{"compound": "pyrite-type palladium diselenide", "method": "optB88-vdW", "remark": "doubtful: it includes the strain energy of another functional's geometry", "ΔE vs. 1T structure [meV per atom]": 27.79}
{"compound": "SiTe2 (silicon ditelluride)", "space_group": "P63/mmc", "method": "rVV10", "ΔE vs. 1T structure [meV per atom]": 161.8}
{"compound": "TiSe2 (titanium diselenide)", "space_group": "P63/mmc", "method": "HSE06+D3(BJ)", "remark": "doubtful: it includes the strain energy of another functional's geometry", "ΔE vs. 1T structure [meV per atom]": 129.9}
{"compound": "TiS2", "space_group": "Pa-3", "method": "LDA (VWN)", "remark": "doubtful: it includes the strain energy of another functional's geometry", "ΔE vs. 1T structure [meV per atom]": 287.9}